First-principles data

compound & space group & case & theory & remark & result \\
\hline
Y$_4$ScSe$_7$ & Cm & neutral vacant Y site (site 2 of 4), vs. pure elements, 36 atoms/cell & PBEsol & - & formation enthalpy 3.09 eV \\
NdP$_5$ & P2$_1$/m & (001) surface plane, t$_{film}$ = 10.4 Å & PBEsol+SOC & - & maximum local spin moment 3.048 Bohr magnetons; magnitude of the largest atomic orbital magnetic moment 2.013 Bohr magnetons \\
CuGeAsS & R3m & - & r2SCAN & - & density of states N(E) averaged over approximately E$_F$ ± 0.4 eV 0.089 states/eV per atom \\
InAl$_4$PAs$_4$ & Imm2 & - & PBEsol+D3(BJ) & - & calculated largest spacing between adjacent energy levels near the Fermi level 1.212 eV; calculated HOMO-LUMO gap 1.212 eV \\
MoRhPt & I4mm & - & r2SCAN+SOC & - & density of states N(E) averaged over approximately E$_F$ ± 0.2 eV 0.768 states/eV per atom; mean magnitude of the group velocity on the Fermi surface 4.924 10⁵ m/s \\
In$_8$N$_3$As$_5$ & Pmm2 & As-site Se (site 1 of 3), substituted fraction x = 1/10 & LDA & doubtful: it includes the strain energy of another functional's geometry & substitution energy E$_{sub}$ -0.78 eV \\
ScInGa2Al3N7 & Cm & - & MACE-MPA-0 (machine-learned potential) & - & mean atomic volume 12.1 Å3/atom \\
Ti$_{10}$Al$_3$Sb$_3$ & P$\bar{6}$2m & neutral Sb antisite on the Al site, vs. pure elements, 32 atoms/cell & HSE06 & doubtful: it includes the strain energy of another functional's geometry & formation enthalpy -0.68 eV \\
La$_2$Pt$_3$AgSn$_4$ & P$\bar{4}$m2 & - & r2SCAN & - & density of states N(E) averaged over approximately E$_F$ ± 0.4 eV 0.426 states/eV per atom \\
scheelite LuVO$_4$ & - & O-site C, substituted fraction x = 1/16 & HSE06 & doubtful: differences from other cells or methods may come from unequal k-meshes, smearings or other settings & maximum local spin moment 0.920 Bohr magnetons \\
B1 PbS & - & Pb-site Ir, dopant: Ir, 6.25% & TASK & - & calculated HOMO-LUMO gap 0.000 eV \\
RbIrPoO$_6$ & P312 & - & PBEsol & without LO-TO splitting & highest phonon wavenumber at q = 0 (without LO–TO splitting) 658 1/cm \\
RbK₂OsO₄ (100) & #119 & 6.3 Å film & r2SCAN+rVV10 & - & ionisation energy 3.30 eV \\
Ta$_2$Ni$_2$GeSi & Pmc2$_1$ & (110) surface plane, t$_{film}$ = 9.8 Å & r2SCAN & - & average nearest-neighbor distance ⟨d$_{NN}$⟩ 2.385 angstrom; slab thickness d between the centres of the outermost atoms 9.040 angstrom; separation of the closest pair of atoms 2.146 angstrom \\
MgNbPd$_6$ & P4/mmm & - & HSE06 & - & density of states N(E) averaged over approximately E$_F$ ± 0.4 eV 0.256 states/eV per atom \\
MgAgF4 & P21/c & - & r2SCAN & - & lattice parameter along the a axis 5.490 angstrom; cell parameter along the b axis 4.934 angstrom; unit cell dimension c 5.519 angstrom; calculated density 4.763 g/cm3; average nearest-neighbor distance ⟨d$_{NN}$⟩ 2.015 angstrom; ∠(a, c) of the conventional cell 103.8 ° \\
MgLaAgIn & F$\bar{4}$3m & (110) surface plane, t$_{film}$ = 5.1 Å & optB86b-vdW & - & density of states N(E) averaged over approximately E$_F$ ± 0.2 eV 1.092 states/eV per atom \\
Ge$_7$C & Imm2 & - & HSE06 & - & calculated HOMO-LUMO gap 0.102 eV \\
MgRhCoSi & F$\bar{4}$3m & neutral Mg antisite on the Co site, vs. pure elements, 32 atoms/cell & SCAN & doubtful: it includes the strain energy of another functional's geometry & formation enthalpy 1.36 eV \\
Cr3Si-type Mo$_3$Sn & - & Mo-site La, dopant: La, 8.33% & HSEsol & - & density of states N(E) averaged over approximately E$_F$ ± 0.4 eV 0.431 states/eV per atom \\
Ag$_2$O$_3$ & Fdd2 & Ag-site W, substituted fraction x = 1/12 & TASK & - & calculated largest spacing between adjacent energy levels near the Fermi level 0.445 eV; calculated HOMO-LUMO gap 0.000 eV \\
MgCdZn$_5$O$_7$ & R3m & neutral Cd antisite on the Zn site (site 1 of 5), vs. pure elements, 42 atoms/cell & HSE06 & doubtful: it includes the strain energy of another functional's geometry & formation enthalpy 1.35 eV \\
La$_2$Rh$_2$Au & Cmmm & neutral vacant Au site, vs. pure elements, 25 atoms/cell & HSE06 & doubtful: it includes the strain energy of another functional's geometry & formation enthalpy 1.78 eV \\
Cs$_3$Rb$_2$I$_5$ & C2/m & (100) surface plane, t$_{film}$ = 15.3 Å & PBEsol & - & electron affinity χ 1.84 eV \\
NbMoS$_3$Se & Pm & nanosheet, 4L & HSE03 & doubtful & work function 6.06 eV \\
Sn5Se5S & C2/m & - & PET-OMAD-S (machine-learned potential) & without LO-TO splitting & highest phonon wavenumber at q = 0 (without LO–TO splitting) 165 1/cm \\
Pb$_7$S$_5$SeTe & Cm & - & PBEsol & doubtful: it relaxed to a cell whose proportions differ from the given one's by over 8% & calculated largest spacing between adjacent energy levels near the Fermi level 0.256 eV; calculated HOMO-LUMO gap 0.256 eV \\
Rh$_3$Sn & Pm$\bar{3}$m & - & PET-OMAD-S (machine-learned potential) & - & mean atomic volume 14.9 Å3/atom \\
HgZn$_2$S$_3$ & Cmc2$_1$ & (010) surface plane, t$_{film}$ = 10.2 Å & HSE06 & - & average nearest-neighbor distance ⟨d$_{NN}$⟩ 2.335 angstrom; slab thickness d between the centres of the outermost atoms 8.292 angstrom; separation of the closest pair of atoms 2.225 angstrom \\
TiSTe & P2/m & - & optPBE-vdW & - & density of states N(E) averaged over approximately E$_F$ ± 0.4 eV 0.433 states/eV per atom \\
Ti3ZnCN & P-3m1 & neutral C vacancy, 48-atom cell, from the pure elements & PBEsol & - & formation enthalpy 2.36 eV \\
BaCuZnAl & R3m & neutral Cu vacancy, 32-atom cell, from the pure elements & r2SCAN & - & formation enthalpy 0.79 eV \\